Relaxed structures from a DFT study of these cases:
- a 2-atom Sb cluster on bare TiC(100)
- a single Sb adatom on bare TiC(100)
- a 3-atom Sb cluster on bare TiC(100)
- a 4-atom Sb cluster on bare TiC(100)
- a 5-atom Sb cluster on bare TiC(100)
- a 6-atom Sb cluster on bare TiC(100)

They can include metastable forms and reference structures, such as a clean host or a free molecule. Learned potentials proposed many of the starting structures, and made any amorphous part.

A slab (C52Sb4Ti52), relaxed in PBEsol with the first 52 atoms held:
108
Lattice="11.0156 0 0 0 11.0156 0 0 0 25" pbc="T T F"
C 0 0 2
Ti 2.118 0.424 2
C 4.237 0.847 2
Ti 6.355 1.271 2
C 8.474 1.695 2
Ti 10.592 2.118 2
C 1.695 2.542 2
Ti 3.813 2.966 2
C 5.932 3.389 2
Ti 8.05 3.813 2
C 10.168 4.237 2
Ti 1.271 4.66 2
C 3.389 5.084 2
Ti 5.508 5.508 2
C 7.626 5.932 2
Ti 9.745 6.355 2
C 0.847 6.779 2
Ti 2.966 7.202 2
C 5.084 7.626 2
Ti 7.202 8.05 2
C 9.321 8.474 2
Ti 0.424 8.897 2
C 2.542 9.321 2
Ti 4.66 9.745 2
C 6.779 10.168 2
Ti 8.897 10.592 2
Ti 0 0 4.16
C 2.118 0.424 4.16
Ti 4.237 0.847 4.16
C 6.355 1.271 4.16
Ti 8.474 1.695 4.16
C 10.592 2.118 4.16
Ti 1.695 2.542 4.16
C 3.813 2.966 4.16
Ti 5.932 3.389 4.16
C 8.05 3.813 4.16
Ti 10.168 4.237 4.16
C 1.271 4.66 4.16
Ti 3.389 5.084 4.16
C 5.508 5.508 4.16
Ti 7.626 5.932 4.16
C 9.745 6.355 4.16
Ti 0.847 6.779 4.16
C 2.966 7.202 4.16
Ti 5.084 7.626 4.16
C 7.202 8.05 4.16
Ti 9.321 8.474 4.16
C 0.424 8.897 4.16
Ti 2.542 9.321 4.16
C 4.66 9.745 4.16
Ti 6.779 10.168 4.16
C 8.897 10.592 4.16
C 0.002 0.001 6.3
Ti 2.12 0.425 6.267
C 4.237 0.847 6.287
Ti 6.353 1.269 6.266
C 8.472 1.694 6.3
Ti 10.593 2.118 6.266
C 1.693 2.539 6.289
Ti 3.811 2.959 6.267
C 5.93 3.388 6.306
Ti 8.045 3.811 6.287
C 10.168 4.235 6.301
Ti 1.271 4.654 6.266
C 3.387 5.081 6.317
Ti 5.511 5.505 6.293
C 7.626 5.931 6.307
Ti 9.745 6.355 6.269
C 0.848 6.779 6.307
Ti 2.963 7.205 6.293
C 5.087 7.629 6.317
Ti 7.203 8.056 6.267
C 9.321 8.476 6.301
Ti 0.428 8.899 6.287
C 2.544 9.322 6.306
Ti 4.663 9.752 6.267
C 6.78 10.171 6.289
Ti 8.896 10.592 6.266
Ti 4.237 0.847 8.345
Ti 1.691 2.529 8.345
Ti 6.783 10.182 8.345
Ti -0.001 0.039 8.355
Ti 8.474 1.656 8.355
Ti 5.903 3.336 8.379
C 8.053 3.803 8.41
Ti 10.195 4.235 8.354
Ti 3.354 5.029 8.372
C 5.508 5.506 8.439
Ti 7.659 5.969 8.373
C 9.745 6.355 8.449
Ti 0.814 6.741 8.373
C 2.966 7.204 8.439
Ti 5.119 7.681 8.373
Ti 9.294 8.475 8.354
C 0.42 8.907 8.41
Ti 2.571 9.374 8.379
C 2.133 0.446 8.454
C 6.34 1.249 8.454
C 10.599 2.107 8.455
C 3.797 2.941 8.457
C 1.255 4.635 8.455
C 7.218 8.075 8.455
C 4.677 9.77 8.457
C 8.89 10.604 8.454
Sb 8.017 3.824 10.54
Sb 0.456 8.886 10.54
Sb 5.593 5.439 10.575
Sb 2.881 7.271 10.575

A slab (C52Sb4Ti52), relaxed in RPBE with the first 52 atoms held:
108
Lattice="11.0156 0 0 0 11.0156 0 0 0 25" pbc="T T F"
C 0 0 2
Ti 2.118 0.424 2
C 4.237 0.847 2
Ti 6.355 1.271 2
C 8.474 1.695 2
Ti 10.592 2.118 2
C 1.695 2.542 2
Ti 3.813 2.966 2
C 5.932 3.389 2
Ti 8.05 3.813 2
C 10.168 4.237 2
Ti 1.271 4.66 2
C 3.389 5.084 2
Ti 5.508 5.508 2
C 7.626 5.932 2
Ti 9.745 6.355 2
C 0.847 6.779 2
Ti 2.966 7.202 2
C 5.084 7.626 2
Ti 7.202 8.05 2
C 9.321 8.474 2
Ti 0.424 8.897 2
C 2.542 9.321 2
Ti 4.66 9.745 2
C 6.779 10.168 2
Ti 8.897 10.592 2
Ti 0 0 4.16
C 2.118 0.424 4.16
Ti 4.237 0.847 4.16
C 6.355 1.271 4.16
Ti 8.474 1.695 4.16
C 10.592 2.118 4.16
Ti 1.695 2.542 4.16
C 3.813 2.966 4.16
Ti 5.932 3.389 4.16
C 8.05 3.813 4.16
Ti 10.168 4.237 4.16
C 1.271 4.66 4.16
Ti 3.389 5.084 4.16
C 5.508 5.508 4.16
Ti 7.626 5.932 4.16
C 9.745 6.355 4.16
Ti 0.847 6.779 4.16
C 2.966 7.202 4.16
Ti 5.084 7.626 4.16
C 7.202 8.05 4.16
Ti 9.321 8.474 4.16
C 0.424 8.897 4.16
Ti 2.542 9.321 4.16
C 4.66 9.745 4.16
Ti 6.779 10.168 4.16
C 8.897 10.592 4.16
Ti 2.126 0.428 6.314
C 4.237 0.849 6.338
Ti 6.352 1.274 6.317
Ti 10.595 2.119 6.309
C 1.7 2.544 6.337
Ti 3.816 2.967 6.311
C 5.931 3.391 6.338
Ti 8.044 3.82 6.314
Ti 1.277 4.657 6.315
C 3.392 5.083 6.338
Ti 5.501 5.506 6.31
C 7.625 5.931 6.345
Ti 2.969 7.2 6.318
C 5.082 7.626 6.338
Ti 7.199 8.049 6.326
Ti 0.423 8.896 6.341
Ti 4.662 9.746 6.305
Ti 8.899 10.589 6.338
C 8.474 1.692 6.35
C 10.171 4.237 6.352
Ti 9.736 6.352 6.357
C 0.843 6.785 6.382
C 9.325 8.475 6.406
C 2.542 9.32 6.351
C 6.782 10.17 6.358
C 11.014 11.01 6.365
Ti 4.241 0.859 8.438
Ti 8.455 1.744 8.434
Ti 1.716 2.549 8.437
Ti 5.921 3.388 8.44
Ti 10.197 4.197 8.438
Ti 3.397 5.077 8.441
Ti 5.078 7.624 8.435
Ti 2.598 9.329 8.433
Ti 6.731 10.17 8.447
Ti 0.042 0.057 8.457
Ti 7.555 5.923 8.46
Ti 0.896 6.739 8.48
Ti 9.268 8.451 8.543
C 2.141 0.45 8.561
C 6.338 1.283 8.561
C 10.614 2.136 8.56
C 3.819 2.969 8.565
C 8.037 3.793 8.564
C 1.293 4.654 8.554
C 5.493 5.504 8.555
C 9.747 6.335 8.614
C 2.981 7.192 8.564
C 7.166 8.051 8.565
C 4.663 9.748 8.56
C 8.882 10.592 8.632
C 0.436 8.891 8.683
Sb 9.205 5.871 10.739
Sb 0.835 9.415 10.823
Sb 9.123 10.917 10.793
Sb 9.538 8.335 12.157

A slab (C52Sb4Ti52), relaxed in PBEsol with the first 52 atoms held:
108
Lattice="11.0156 0 0 0 11.0156 0 0 0 25" pbc="T T F"
C 0 0 2
Ti 2.118 0.424 2
C 4.237 0.847 2
Ti 6.355 1.271 2
C 8.474 1.695 2
Ti 10.592 2.118 2
C 1.695 2.542 2
Ti 3.813 2.966 2
C 5.932 3.389 2
Ti 8.05 3.813 2
C 10.168 4.237 2
Ti 1.271 4.66 2
C 3.389 5.084 2
Ti 5.508 5.508 2
C 7.626 5.932 2
Ti 9.745 6.355 2
C 0.847 6.779 2
Ti 2.966 7.202 2
C 5.084 7.626 2
Ti 7.202 8.05 2
C 9.321 8.474 2
Ti 0.424 8.897 2
C 2.542 9.321 2
Ti 4.66 9.745 2
C 6.779 10.168 2
Ti 8.897 10.592 2
Ti 0 0 4.16
C 2.118 0.424 4.16
Ti 4.237 0.847 4.16
C 6.355 1.271 4.16
Ti 8.474 1.695 4.16
C 10.592 2.118 4.16
Ti 1.695 2.542 4.16
C 3.813 2.966 4.16
Ti 5.932 3.389 4.16
C 8.05 3.813 4.16
Ti 10.168 4.237 4.16
C 1.271 4.66 4.16
Ti 3.389 5.084 4.16
C 5.508 5.508 4.16
Ti 7.626 5.932 4.16
C 9.745 6.355 4.16
Ti 0.847 6.779 4.16
C 2.966 7.202 4.16
Ti 5.084 7.626 4.16
C 7.202 8.05 4.16
Ti 9.321 8.474 4.16
C 0.424 8.897 4.16
Ti 2.542 9.321 4.16
C 4.66 9.745 4.16
Ti 6.779 10.168 4.16
C 8.897 10.592 4.16
Ti 2.128 0.429 6.267
C 4.237 0.849 6.287
Ti 6.351 1.274 6.271
C 8.473 1.694 6.297
Ti 10.595 2.12 6.262
C 1.7 2.543 6.287
Ti 3.816 2.967 6.266
C 5.931 3.391 6.288
Ti 8.043 3.819 6.268
C 10.171 4.236 6.299
Ti 1.278 4.656 6.269
C 3.392 5.083 6.287
Ti 5.5 5.505 6.263
C 7.623 5.931 6.29
Ti 9.736 6.352 6.305
C 0.845 6.783 6.323
Ti 2.97 7.2 6.271
C 5.082 7.626 6.287
Ti 7.197 8.049 6.276
C 9.322 8.474 6.342
Ti 0.424 8.896 6.295
C 2.543 9.32 6.297
Ti 4.662 9.746 6.261
C 6.781 10.169 6.304
Ti 8.897 10.59 6.289
C -0.001 11.012 6.304
Ti 4.241 0.859 8.346
Ti 8.456 1.745 8.342
Ti 1.715 2.548 8.345
Ti 5.921 3.388 8.347
Ti 10.197 4.197 8.344
Ti 3.397 5.077 8.348
Ti 5.078 7.624 8.343
Ti 2.599 9.329 8.339
Ti 0.042 0.058 8.351
C 1.293 4.654 8.448
C 5.492 5.504 8.448
Ti 7.553 5.924 8.356
Ti 0.895 6.74 8.379
Ti 9.268 8.452 8.434
Ti 6.733 10.17 8.353
C 2.142 0.451 8.456
C 6.338 1.283 8.458
C 10.614 2.136 8.455
C 3.819 2.969 8.457
C 8.037 3.795 8.461
C 9.75 6.338 8.477
C 2.98 7.192 8.46
C 7.165 8.05 8.459
C 0.432 8.89 8.534
C 4.664 9.748 8.453
C 8.884 10.59 8.486
Sb 9.234 5.898 10.557
Sb 0.824 9.399 10.63
Sb 9.129 10.909 10.602
Sb 9.531 8.349 11.903

A slab (C52Sb5Ti52), relaxed in r2SCAN+rVV10 with the first 52 atoms held:
109
Lattice="11.0156 0 0 0 11.0156 0 0 0 25" pbc="T T F"
C 0 0 2
Ti 2.118 0.424 2
C 4.237 0.847 2
Ti 6.355 1.271 2
C 8.474 1.695 2
Ti 10.592 2.118 2
C 1.695 2.542 2
Ti 3.813 2.966 2
C 5.932 3.389 2
Ti 8.05 3.813 2
C 10.168 4.237 2
Ti 1.271 4.66 2
C 3.389 5.084 2
Ti 5.508 5.508 2
C 7.626 5.932 2
Ti 9.745 6.355 2
C 0.847 6.779 2
Ti 2.966 7.202 2
C 5.084 7.626 2
Ti 7.202 8.05 2
C 9.321 8.474 2
Ti 0.424 8.897 2
C 2.542 9.321 2
Ti 4.66 9.745 2
C 6.779 10.168 2
Ti 8.897 10.592 2
Ti 0 0 4.16
C 2.118 0.424 4.16
Ti 4.237 0.847 4.16
C 6.355 1.271 4.16
Ti 8.474 1.695 4.16
C 10.592 2.118 4.16
Ti 1.695 2.542 4.16
C 3.813 2.966 4.16
Ti 5.932 3.389 4.16
C 8.05 3.813 4.16
Ti 10.168 4.237 4.16
C 1.271 4.66 4.16
Ti 3.389 5.084 4.16
C 5.508 5.508 4.16
Ti 7.626 5.932 4.16
C 9.745 6.355 4.16
Ti 0.847 6.779 4.16
C 2.966 7.202 4.16
Ti 5.084 7.626 4.16
C 7.202 8.05 4.16
Ti 9.321 8.474 4.16
C 0.424 8.897 4.16
Ti 2.542 9.321 4.16
C 4.66 9.745 4.16
Ti 6.779 10.168 4.16
C 8.897 10.592 4.16
C 0.006 0 6.331
Ti 2.12 0.418 6.296
C 4.237 0.845 6.337
Ti 6.364 1.269 6.282
C 8.476 1.693 6.311
Ti 10.585 2.119 6.291
Ti 3.818 2.966 6.316
C 5.931 3.388 6.324
Ti 8.053 3.815 6.284
C 10.165 4.237 6.333
Ti 1.26 4.668 6.307
C 3.385 5.085 6.336
Ti 5.511 5.504 6.283
C 7.622 5.929 6.324
Ti 9.743 6.354 6.312
C 0.842 6.775 6.327
Ti 2.963 7.202 6.283
C 5.085 7.627 6.319
Ti 7.203 8.052 6.287
C 9.322 8.476 6.324
Ti 0.419 8.896 6.288
C 2.543 9.324 6.331
Ti 4.665 9.745 6.307
C 6.784 10.168 6.322
Ti 8.896 10.592 6.277
C 1.693 2.541 6.353
Ti 4.309 0.85 8.421
Ti 8.471 1.689 8.382
Ti 1.651 2.542 8.414
Ti 5.981 3.382 8.397
Ti 10.119 4.197 8.429
Ti 3.412 5.133 8.404
Ti 7.588 5.931 8.397
C 9.729 6.36 8.441
Ti 0.86 6.823 8.417
Ti 5.092 7.595 8.387
Ti 9.307 8.505 8.398
Ti 2.524 9.27 8.404
Ti 6.821 10.177 8.398
Ti 10.974 11.007 8.393
C 2.118 0.423 8.533
C 6.391 1.273 8.471
C 10.565 2.102 8.496
C 3.821 2.971 8.468
C 8.034 3.79 8.487
C 1.258 4.664 8.501
C 5.513 5.526 8.49
C 2.966 7.202 8.473
C 7.2 8.052 8.496
C 0.43 8.903 8.496
C 4.675 9.74 8.457
C 8.9 10.588 8.487
Sb 3.905 2.984 10.608
Sb 9.718 6.395 10.577
Sb 4.669 9.674 10.606
Sb 2.268 0.375 10.678
Sb 1.167 4.76 10.659

A slab (C52Sb5Ti52), relaxed in r2SCAN+rVV10 with the first 52 atoms held:
109
Lattice="11.0156 0 0 0 11.0156 0 0 0 25" pbc="T T F"
C 0 0 2
Ti 2.118 0.424 2
C 4.237 0.847 2
Ti 6.355 1.271 2
C 8.474 1.695 2
Ti 10.592 2.118 2
C 1.695 2.542 2
Ti 3.813 2.966 2
C 5.932 3.389 2
Ti 8.05 3.813 2
C 10.168 4.237 2
Ti 1.271 4.66 2
C 3.389 5.084 2
Ti 5.508 5.508 2
C 7.626 5.932 2
Ti 9.745 6.355 2
C 0.847 6.779 2
Ti 2.966 7.202 2
C 5.084 7.626 2
Ti 7.202 8.05 2
C 9.321 8.474 2
Ti 0.424 8.897 2
C 2.542 9.321 2
Ti 4.66 9.745 2
C 6.779 10.168 2
Ti 8.897 10.592 2
Ti 0 0 4.16
C 2.118 0.424 4.16
Ti 4.237 0.847 4.16
C 6.355 1.271 4.16
Ti 8.474 1.695 4.16
C 10.592 2.118 4.16
Ti 1.695 2.542 4.16
C 3.813 2.966 4.16
Ti 5.932 3.389 4.16
C 8.05 3.813 4.16
Ti 10.168 4.237 4.16
C 1.271 4.66 4.16
Ti 3.389 5.084 4.16
C 5.508 5.508 4.16
Ti 7.626 5.932 4.16
C 9.745 6.355 4.16
Ti 0.847 6.779 4.16
C 2.966 7.202 4.16
Ti 5.084 7.626 4.16
C 7.202 8.05 4.16
Ti 9.321 8.474 4.16
C 0.424 8.897 4.16
Ti 2.542 9.321 4.16
C 4.66 9.745 4.16
Ti 6.779 10.168 4.16
C 8.897 10.592 4.16
Ti 2.121 0.429 6.283
C 4.236 0.856 6.323
Ti 6.356 1.273 6.285
C 8.468 1.689 6.308
Ti 10.584 2.118 6.277
C 1.692 2.544 6.321
Ti 3.819 2.961 6.283
C 5.934 3.389 6.314
Ti 8.044 3.805 6.282
C 10.167 4.233 6.331
Ti 1.27 4.652 6.314
C 3.394 5.09 6.348
Ti 5.511 5.502 6.285
C 7.632 5.926 6.328
Ti 9.738 6.346 6.296
Ti 2.977 7.206 6.302
C 5.083 7.627 6.339
Ti 7.2 8.05 6.283
C 9.322 8.469 6.335
Ti 0.424 8.908 6.308
C 2.542 9.323 6.346
Ti 4.666 9.752 6.314
C 6.776 10.169 6.321
Ti 8.894 10.602 6.279
C 11.011 11.013 6.322
C 0.851 6.78 6.363
Ti 10.997 0.049 8.389
Ti 4.235 0.897 8.403
Ti 8.459 1.687 8.382
Ti 1.691 2.504 8.386
Ti 5.943 3.376 8.388
Ti 10.128 4.161 8.401
Ti 3.445 5.041 8.404
Ti 7.596 5.91 8.39
Ti 0.848 6.769 8.43
Ti 5.147 7.611 8.416
Ti 9.268 8.51 8.384
Ti 2.548 9.396 8.423
C 4.67 9.756 8.447
Ti 6.812 10.182 8.397
C 2.107 0.458 8.483
C 6.36 1.286 8.498
C 10.568 2.091 8.479
C 3.822 2.965 8.498
C 8.042 3.788 8.502
C 1.274 4.645 8.486
C 5.529 5.498 8.507
C 9.741 6.35 8.526
C 7.217 8.042 8.485
C 0.415 8.912 8.505
C 8.873 10.598 8.493
C 2.978 7.209 8.574
Sb 1.153 4.502 10.639
Sb 4.727 9.845 10.591
Sb 9.781 6.262 10.672
Sb 3.024 7.388 10.731
Sb 0.382 8.981 10.657

A slab (C52Sb5Ti52), relaxed in r2SCAN+rVV10 with the first 52 atoms held:
109
Lattice="11.0156 0 0 0 11.0156 0 0 0 25" pbc="T T F"
C 0 0 2
Ti 2.118 0.424 2
C 4.237 0.847 2
Ti 6.355 1.271 2
C 8.474 1.695 2
Ti 10.592 2.118 2
C 1.695 2.542 2
Ti 3.813 2.966 2
C 5.932 3.389 2
Ti 8.05 3.813 2
C 10.168 4.237 2
Ti 1.271 4.66 2
C 3.389 5.084 2
Ti 5.508 5.508 2
C 7.626 5.932 2
Ti 9.745 6.355 2
C 0.847 6.779 2
Ti 2.966 7.202 2
C 5.084 7.626 2
Ti 7.202 8.05 2
C 9.321 8.474 2
Ti 0.424 8.897 2
C 2.542 9.321 2
Ti 4.66 9.745 2
C 6.779 10.168 2
Ti 8.897 10.592 2
Ti 0 0 4.16
C 2.118 0.424 4.16
Ti 4.237 0.847 4.16
C 6.355 1.271 4.16
Ti 8.474 1.695 4.16
C 10.592 2.118 4.16
Ti 1.695 2.542 4.16
C 3.813 2.966 4.16
Ti 5.932 3.389 4.16
C 8.05 3.813 4.16
Ti 10.168 4.237 4.16
C 1.271 4.66 4.16
Ti 3.389 5.084 4.16
C 5.508 5.508 4.16
Ti 7.626 5.932 4.16
C 9.745 6.355 4.16
Ti 0.847 6.779 4.16
C 2.966 7.202 4.16
Ti 5.084 7.626 4.16
C 7.202 8.05 4.16
Ti 9.321 8.474 4.16
C 0.424 8.897 4.16
Ti 2.542 9.321 4.16
C 4.66 9.745 4.16
Ti 6.779 10.168 4.16
C 8.897 10.592 4.16
Ti 2.113 0.437 6.313
C 4.239 0.844 6.331
Ti 6.363 1.274 6.295
C 8.475 1.694 6.322
Ti 10.586 2.122 6.294
C 1.696 2.543 6.312
Ti 3.815 2.977 6.283
C 5.935 3.394 6.309
Ti 8.048 3.817 6.283
C 10.165 4.236 6.309
Ti 1.268 4.658 6.273
C 3.391 5.08 6.307
Ti 5.514 5.501 6.282
C 7.624 5.929 6.312
Ti 9.742 6.352 6.292
C 0.842 6.776 6.311
Ti 2.965 7.193 6.288
C 5.086 7.626 6.329
Ti 7.202 8.046 6.301
Ti 0.422 8.888 6.319
C 2.539 9.322 6.329
Ti 4.659 9.744 6.294
C 6.776 10.163 6.35
Ti 8.904 10.597 6.331
C 11.014 0 6.368
C 9.327 8.477 6.358
Ti 4.277 0.91 8.387
Ti 8.464 1.759 8.411
Ti 1.69 2.609 8.379
Ti 5.933 3.402 8.386
Ti 10.158 4.238 8.383
Ti 3.397 5.08 8.379
Ti 7.623 5.918 8.387
Ti 0.842 6.699 8.376
Ti 5.09 7.562 8.393
Ti 9.295 8.417 8.445
Ti 2.552 9.278 8.384
Ti 6.773 10.151 8.416
Ti 11.01 0.059 8.478
C 2.117 0.445 8.528
C 6.352 1.3 8.492
C 10.595 2.153 8.497
C 3.838 2.987 8.483
C 8.049 3.822 8.491
C 1.269 4.658 8.474
C 5.509 5.504 8.49
C 9.725 6.328 8.483
C 2.977 7.152 8.473
C 7.203 8.021 8.498
C 8.889 10.581 8.523
C 0.443 8.887 8.588
C 4.643 9.742 8.551
Sb 8.553 0.003 10.646
Sb 1.067 8.323 10.637
Sb 2.201 1.023 10.667
Sb 4.34 9.789 10.677
Sb 0.036 10.625 11.939

A slab (C52Sb5Ti52), relaxed in r2SCAN+rVV10 with the first 52 atoms held:
109
Lattice="11.0156 0 0 0 11.0156 0 0 0 25" pbc="T T F"
C 0 0 2
Ti 2.118 0.424 2
C 4.237 0.847 2
Ti 6.355 1.271 2
C 8.474 1.695 2
Ti 10.592 2.118 2
C 1.695 2.542 2
Ti 3.813 2.966 2
C 5.932 3.389 2
Ti 8.05 3.813 2
C 10.168 4.237 2
Ti 1.271 4.66 2
C 3.389 5.084 2
Ti 5.508 5.508 2
C 7.626 5.932 2
Ti 9.745 6.355 2
C 0.847 6.779 2
Ti 2.966 7.202 2
C 5.084 7.626 2
Ti 7.202 8.05 2
C 9.321 8.474 2
Ti 0.424 8.897 2
C 2.542 9.321 2
Ti 4.66 9.745 2
C 6.779 10.168 2
Ti 8.897 10.592 2
Ti 0 0 4.16
C 2.118 0.424 4.16
Ti 4.237 0.847 4.16
C 6.355 1.271 4.16
Ti 8.474 1.695 4.16
C 10.592 2.118 4.16
Ti 1.695 2.542 4.16
C 3.813 2.966 4.16
Ti 5.932 3.389 4.16
C 8.05 3.813 4.16
Ti 10.168 4.237 4.16
C 1.271 4.66 4.16
Ti 3.389 5.084 4.16
C 5.508 5.508 4.16
Ti 7.626 5.932 4.16
C 9.745 6.355 4.16
Ti 0.847 6.779 4.16
C 2.966 7.202 4.16
Ti 5.084 7.626 4.16
C 7.202 8.05 4.16
Ti 9.321 8.474 4.16
C 0.424 8.897 4.16
Ti 2.542 9.321 4.16
C 4.66 9.745 4.16
Ti 6.779 10.168 4.16
C 8.897 10.592 4.16
Ti 2.121 0.424 6.291
C 4.236 0.846 6.327
Ti 6.35 1.272 6.306
C 8.472 1.696 6.321
Ti 10.6 2.119 6.275
C 1.698 2.543 6.314
Ti 3.814 2.967 6.287
C 5.929 3.392 6.318
Ti 8.045 3.821 6.28
C 10.174 4.239 6.312
Ti 1.28 4.654 6.279
C 3.394 5.082 6.311
Ti 5.501 5.51 6.279
C 7.631 5.937 6.328
Ti 9.751 6.357 6.304
C 0.844 6.784 6.331
Ti 2.972 7.2 6.285
C 5.085 7.624 6.314
Ti 7.2 8.046 6.299
Ti 0.419 8.892 6.307
C 2.539 9.319 6.328
Ti 4.66 9.744 6.284
C 6.778 10.17 6.342
Ti 8.897 10.593 6.316
C 9.327 8.476 6.372
C 11.013 11.011 6.353
Ti 0.037 0.053 8.419
Ti 4.203 0.841 8.404
Ti 8.479 1.775 8.375
Ti 1.712 2.55 8.386
Ti 5.923 3.432 8.391
Ti 10.182 4.195 8.362
Ti 3.4 5.076 8.387
Ti 7.587 5.919 8.389
Ti 0.916 6.735 8.397
Ti 5.079 7.619 8.389
Ti 2.586 9.322 8.384
Ti 6.732 10.136 8.418
C 2.127 0.436 8.494
C 6.343 1.279 8.46
C 10.603 2.134 8.492
C 3.808 2.971 8.501
C 8.051 3.828 8.465
C 1.301 4.651 8.492
C 5.512 5.504 8.492
C 9.732 6.343 8.533
C 2.987 7.183 8.488
C 7.174 8.042 8.501
Ti 9.27 8.454 8.482
C 4.643 9.721 8.486
C 8.88 10.603 8.537
C 0.43 8.896 8.614
Sb 6.346 1.331 10.611
Sb 10.124 5.934 10.638
Sb 8.905 10.966 10.665
Sb 0.771 8.54 10.768
Sb 9.158 8.3 11.878

A slab (C52Sb5Ti52), relaxed in RPBE with the first 52 atoms held:
109
Lattice="11.0156 0 0 0 11.0156 0 0 0 25" pbc="T T F"
C 0 0 2
Ti 2.118 0.424 2
C 4.237 0.847 2
Ti 6.355 1.271 2
C 8.474 1.695 2
Ti 10.592 2.118 2
C 1.695 2.542 2
Ti 3.813 2.966 2
C 5.932 3.389 2
Ti 8.05 3.813 2
C 10.168 4.237 2
Ti 1.271 4.66 2
C 3.389 5.084 2
Ti 5.508 5.508 2
C 7.626 5.932 2
Ti 9.745 6.355 2
C 0.847 6.779 2
Ti 2.966 7.202 2
C 5.084 7.626 2
Ti 7.202 8.05 2
C 9.321 8.474 2
Ti 0.424 8.897 2
C 2.542 9.321 2
Ti 4.66 9.745 2
C 6.779 10.168 2
Ti 8.897 10.592 2
Ti 0 0 4.16
C 2.118 0.424 4.16
Ti 4.237 0.847 4.16
C 6.355 1.271 4.16
Ti 8.474 1.695 4.16
C 10.592 2.118 4.16
Ti 1.695 2.542 4.16
C 3.813 2.966 4.16
Ti 5.932 3.389 4.16
C 8.05 3.813 4.16
Ti 10.168 4.237 4.16
C 1.271 4.66 4.16
Ti 3.389 5.084 4.16
C 5.508 5.508 4.16
Ti 7.626 5.932 4.16
C 9.745 6.355 4.16
Ti 0.847 6.779 4.16
C 2.966 7.202 4.16
Ti 5.084 7.626 4.16
C 7.202 8.05 4.16
Ti 9.321 8.474 4.16
C 0.424 8.897 4.16
Ti 2.542 9.321 4.16
C 4.66 9.745 4.16
Ti 6.779 10.168 4.16
C 8.897 10.592 4.16
Ti 2.12 0.418 6.323
Ti 6.363 1.269 6.309
C 8.476 1.693 6.337
Ti 10.585 2.119 6.318
Ti 3.818 2.966 6.346
Ti 8.053 3.815 6.309
Ti 1.261 4.667 6.334
Ti 5.511 5.504 6.308
Ti 9.743 6.354 6.341
Ti 2.963 7.203 6.31
C 5.085 7.628 6.347
Ti 7.202 8.052 6.312
Ti 0.42 8.896 6.314
Ti 4.664 9.745 6.336
C 6.783 10.168 6.349
Ti 8.895 10.592 6.303
C 0.006 0 6.358
C 4.237 0.845 6.369
C 1.694 2.541 6.384
C 5.931 3.388 6.351
C 10.166 4.237 6.363
C 3.385 5.085 6.365
C 7.622 5.93 6.351
C 0.842 6.775 6.358
C 9.322 8.475 6.351
C 2.543 9.324 6.362
Ti 8.472 1.69 8.431
Ti 5.978 3.382 8.448
Ti 7.589 5.931 8.448
Ti 5.093 7.595 8.438
Ti 9.307 8.506 8.448
Ti 6.819 10.177 8.449
Ti 10.976 11.008 8.444
Ti 4.305 0.85 8.483
C 6.392 1.272 8.544
Ti 1.654 2.541 8.473
C 3.82 2.972 8.54
Ti 10.122 4.199 8.487
Ti 3.411 5.13 8.459
C 9.729 6.36 8.511
Ti 0.859 6.821 8.475
C 2.966 7.202 8.548
Ti 2.526 9.273 8.463
C 4.675 9.739 8.529
C 2.117 0.422 8.609
C 10.564 2.102 8.568
C 8.035 3.791 8.559
C 1.258 4.665 8.574
C 5.514 5.525 8.56
C 7.201 8.052 8.569
C 0.425 8.903 8.568
C 8.899 10.589 8.556
Sb 3.928 3 10.713
Sb 9.704 6.406 10.681
Sb 4.683 9.663 10.712
Sb 2.255 0.367 10.789
Sb 1.175 4.758 10.765
